Simulation summary

ωB97M-V (Psi4, def2-TZVPD) run on the reaction of HF and H2O with F3Si-OH finished: energy barrier = -0.163 eV, energy of reaction (ΔrE) = -0.298 eV
OrbMol (a learned potential, on PBE0 structures) run on CH3F exchanging with F2Si in an F-capped Si2O2 ring finished: energy barrier = 2.001 eV, energy of reaction (ΔrE) = -1.831 eV